Calculated properties

Compound  Symmetry  Method  Result
V2ReSi  #40  DFT-r2SCAN  number of 3d electrons per vanadium atom in filled states 4.0; centre of gravity of the occupied V 3d states with respect to the Fermi energy -2.20 eV; number of 5d electrons per rhenium atom in filled states 6.1; centre of gravity of the occupied Re 5d states with respect to the Fermi energy -3.38 eV; number of 3p electrons per silicon atom in filled states 3.1; centre of gravity of the occupied Si 3p states with respect to the Fermi energy -4.45 eV
Sc3NiRh2  P4/mmm  DFT-r2SCAN  number of 3d electrons per scandium atom in filled states 1.8; centre of gravity of the occupied Sc 3d states with respect to the Fermi energy -2.55 eV; number of 3d electrons per nickel atom in filled states 8.9; centre of gravity of the occupied Ni 3d states with respect to the Fermi energy -2.12 eV; number of 4d electrons per rhodium atom in filled states 8.4; centre of gravity of the occupied Rh 4d states with respect to the Fermi energy -2.94 eV
CsPbMnCl6  P1  r2SCAN+U+rVV10  number of 5p electrons per cesium atom in filled states 6.0; centre of gravity of the occupied Cs 5p states with respect to the top of the valence band -6.25 eV; number of 6s electrons per lead atom in filled states 1.9; centre of gravity of the occupied Pb 6s states with respect to the top of the valence band -6.39 eV; number of 6p electrons per lead atom in filled states 1.2; number of 3d electrons per manganese atom in filled states 5.1
CaSnF6  #225  DFT-r2SCAN  number of 5s electrons per tin atom in filled states 0.5; centre of gravity of the occupied Sn 5s states with respect to the top of the valence band -5.03 eV; number of 5p electrons per tin atom in filled states 0.6; centre of gravity of the occupied Sn 5p states with respect to the top of the valence band -2.65 eV; number of 2p electrons per fluorine atom in filled states 5.7; centre of gravity of the occupied F 2p states with respect to the top of the valence band -1.05 eV
AlCm3TiS7  #173  DFT-r2SCAN  number of 3p electrons per sulfur atom in filled states 4.7; centre of gravity of the occupied S 3p states with respect to the top of the valence band -3.91 eV
Ba2RhPtSn4  #38  DFT-r2SCAN  number of 5s electrons per tin atom in filled states 1.5; centre of gravity of the occupied Sn 5s states with respect to the Fermi energy -7.30 eV; number of 5p electrons per tin atom in filled states 2.9; centre of gravity of the occupied Sn 5p states with respect to the Fermi energy -2.79 eV
FrMo(SO4)2  #147  r2SCAN+U  number of 4d electrons per molybdenum atom in filled states 4.0; centre of gravity of the occupied Mo 4d states with respect to the top of the valence band -2.72 eV; number of 3p electrons per sulfur atom in filled states 1.2; centre of gravity of the occupied S 3p states with respect to the top of the valence band -7.35 eV; number of 2p electrons per oxygen atom in filled states 4.9; centre of gravity of the occupied O 2p states with respect to the top of the valence band -4.09 eV
La2B3C2  #65  DFT-r2SCAN  number of 5d electrons per lanthanum atom in filled states 1.9; centre of gravity of the occupied La 5d states with respect to the Fermi energy -2.90 eV; number of 4f electrons per lanthanum atom in filled states 0.2; centre of gravity of the occupied La 4f states with respect to the Fermi energy -1.88 eV; number of 2p electrons per boron atom in filled states 2.3; centre of gravity of the occupied B 2p states with respect to the Fermi energy -4.41 eV
La4MgPt  F-43m  DFT-r2SCAN  number of 5d electrons per lanthanum atom in filled states 2.3; centre of gravity of the occupied La 5d states with respect to the Fermi energy -1.36 eV; number of 4f electrons per lanthanum atom in filled states 0.1; centre of gravity of the occupied La 4f states with respect to the Fermi energy -1.52 eV; number of 5d electrons per platinum atom in filled states 8.8; centre of gravity of the occupied Pt 5d states with respect to the Fermi energy -3.76 eV
Ti6MnGa3  P21/m  DFT-r2SCAN  number of 4p electrons per gallium atom in filled states 2.6; centre of gravity of the occupied Ga 4p states with respect to the Fermi energy -2.79 eV
Sr4ZnGa3  #44  DFT-r2SCAN  number of 3d electrons per zinc atom in filled states 10; centre of gravity of the occupied Zn 3d states with respect to the Fermi energy -7.25 eV; number of 4s electrons per gallium atom in filled states 1.5; centre of gravity of the occupied Ga 4s states with respect to the Fermi energy -5.82 eV; number of 4p electrons per gallium atom in filled states 3.0; centre of gravity of the occupied Ga 4p states with respect to the Fermi energy -1.38 eV
Er2FeGa8  #123  DFT-r2SCAN  number of 5d electrons per erbium atom in filled states 2.5; centre of gravity of the occupied Er 5d states with respect to the Fermi energy -2.96 eV; number of 3d electrons per iron atom in filled states 6.9; centre of gravity of the occupied Fe 3d states with respect to the Fermi energy -2.32 eV; number of 4s electrons per gallium atom in filled states 1.1; centre of gravity of the occupied Ga 4s states with respect to the Fermi energy -6.46 eV
ScIrGa2  Cmcm  DFT-r2SCAN  number of 4p electrons per gallium atom in filled states 2.3; centre of gravity of the occupied Ga 4p states with respect to the Fermi energy -3.47 eV
Hf4ZnSnN2  #187  DFT-r2SCAN  number of 5p electrons per tin atom in filled states 2.7; centre of gravity of the occupied Sn 5p states with respect to the Fermi energy -3.94 eV; number of 2p electrons per nitrogen atom in filled states 4.0; centre of gravity of the occupied N 2p states with respect to the Fermi energy -5.96 eV
SrMgInSn2  I-4m2  DFT-r2SCAN  number of 5p electrons per tin atom in filled states 3.4; centre of gravity of the occupied Sn 5p states with respect to the Fermi energy -2.53 eV
Ba2Pd3AuGe4  P-4m2  DFT-r2SCAN  number of 4s electrons per germanium atom in filled states 1.6; centre of gravity of the occupied Ge 4s states with respect to the Fermi energy -8.38 eV; number of 4p electrons per germanium atom in filled states 3.0; centre of gravity of the occupied Ge 4p states with respect to the Fermi energy -2.77 eV
KLi6ZrO6  #166  DFT-r2SCAN  number of 3p electrons per potassium atom in filled states 6.0; centre of gravity of the occupied K 3p states with respect to the Fermi energy -12.52 eV; number of 4d electrons per zirconium atom in filled states 1.8; centre of gravity of the occupied Zr 4d states with respect to the Fermi energy -2.47 eV; number of 2p electrons per oxygen atom in filled states 5.2; centre of gravity of the occupied O 2p states with respect to the Fermi energy -1.42 eV
C12H12Cl2N2O3  P-1  r2SCAN+rVV10  number of 2p electrons per carbon atom in filled states 2.6; centre of gravity of the occupied C 2p states with respect to the top of the valence band -5.21 eV; number of 1s electrons per hydrogen atom in filled states 0.7; centre of gravity of the occupied H 1s states with respect to the top of the valence band -5.67 eV; number of 2p electrons per oxygen atom in filled states 4.5; centre of gravity of the occupied O 2p states with respect to the top of the valence band -4.11 eV
CsRbIrF6  #149  DFT-r2SCAN  number of 2p electrons per fluorine atom in filled states 5.6; centre of gravity of the occupied F 2p states with respect to the top of the valence band -4.40 eV
Li2PbMnF6  #146  r2SCAN+U  number of 6s electrons per lead atom in filled states 1.9; centre of gravity of the occupied Pb 6s states with respect to the top of the valence band -5.14 eV; number of 6p electrons per lead atom in filled states 0.7; centre of gravity of the occupied Pb 6p states with respect to the top of the valence band -4.23 eV; number of 3d electrons per manganese atom in filled states 5.1; centre of gravity of the occupied Mn 3d states with respect to the top of the valence band -1.48 eV
YInGa2I6  #146  r2SCAN+rVV10  number of 4d electrons per yttrium atom in filled states 1.8; number of 5s electrons per indium atom in filled states 1.9; centre of gravity of the occupied In 5s states with respect to the top of the valence band -3.19 eV; number of 5p electrons per indium atom in filled states 0.9; number of 4s electrons per gallium atom in filled states 1.9; centre of gravity of the occupied Ga 4s states with respect to the top of the valence band -3.83 eV
BiNb6Te8  #147  DFT-r2SCAN  number of 5s electrons per tellurium atom in filled states 1.7; centre of gravity of the occupied Te 5s states with respect to the Fermi energy -11.96 eV; number of 5p electrons per tellurium atom in filled states 4.2; centre of gravity of the occupied Te 5p states with respect to the Fermi energy -3.71 eV
VNiGa2  #123  DFT-r2SCAN  number of 4p electrons per gallium atom in filled states 2.4; centre of gravity of the occupied Ga 4p states with respect to the Fermi energy -4.32 eV
Sc3Zr3PdTe2  #189  DFT-r2SCAN  number of 5s electrons per tellurium atom in filled states 1.6; centre of gravity of the occupied Te 5s states with respect to the Fermi energy -13.05 eV; number of 5p electrons per tellurium atom in filled states 4.3; centre of gravity of the occupied Te 5p states with respect to the Fermi energy -4.99 eV
beta-RuP4  -  DFT-r2SCAN  number of 4d electrons per ruthenium atom in filled states 7.4; centre of gravity of the occupied Ru 4d states with respect to the top of the valence band -2.34 eV; number of 3p electrons per phosphorus atom in filled states 3.3; centre of gravity of the occupied P 3p states with respect to the top of the valence band -4.48 eV
RbPuIrO6  #12  r2SCAN+U  number of 5d electrons per iridium atom in filled states 6.1; centre of gravity of the occupied Ir 5d states with respect to the Fermi energy -4.90 eV; number of 2p electrons per oxygen atom in filled states 4.7; centre of gravity of the occupied O 2p states with respect to the Fermi energy -3.43 eV
CuScSnS3  #11  DFT-r2SCAN  number of 3d electrons per copper atom in filled states 9.7; centre of gravity of the occupied Cu 3d states with respect to the top of the valence band -2.33 eV; number of 3d electrons per scandium atom in filled states 1.7; number of 5s electrons per tin atom in filled states 1.9; centre of gravity of the occupied Sn 5s states with respect to the top of the valence band -5.91 eV; number of 5p electrons per tin atom in filled states 1.5
BaHf2CuP4  #63  DFT-r2SCAN  number of 5p electrons per barium atom in filled states 6.0; centre of gravity of the occupied Ba 5p states with respect to the Fermi energy -12.86 eV; number of 5d electrons per hafnium atom in filled states 2.9; number of 3d electrons per copper atom in filled states 9.6; centre of gravity of the occupied Cu 3d states with respect to the Fermi energy -3.46 eV; number of 3p electrons per phosphorus atom in filled states 4.1
La2Au4Al3Ge  #115  DFT-r2SCAN  number of 3p electrons per aluminum atom in filled states 2.3; centre of gravity of the occupied Al 3p states with respect to the Fermi energy -3.05 eV; number of 4s electrons per germanium atom in filled states 1.5; centre of gravity of the occupied Ge 4s states with respect to the Fermi energy -8.86 eV; number of 4p electrons per germanium atom in filled states 2.9; centre of gravity of the occupied Ge 4p states with respect to the Fermi energy -3.61 eV
HfRhIrAl  #119  DFT-r2SCAN  number of 5d electrons per hafnium atom in filled states 2.9; centre of gravity of the occupied Hf 5d states with respect to the Fermi energy -3.72 eV; number of 4d electrons per rhodium atom in filled states 8.3; centre of gravity of the occupied Rh 4d states with respect to the Fermi energy -3.26 eV; number of 5d electrons per iridium atom in filled states 8.0; centre of gravity of the occupied Ir 5d states with respect to the Fermi energy -3.51 eV
Na2Ca3Br6Cl2  #166  r2SCAN+rVV10  number of 4p electrons per bromine atom in filled states 5.7; centre of gravity of the occupied Br 4p states with respect to the top of the valence band -0.97 eV; number of 3p electrons per chlorine atom in filled states 5.8; centre of gravity of the occupied Cl 3p states with respect to the top of the valence band -1.83 eV
Mg8In2Bi  C2/m  DFT-r2SCAN  number of 6p electrons per bismuth atom in filled states 4.5; centre of gravity of the occupied Bi 6p states with respect to the Fermi energy -3.32 eV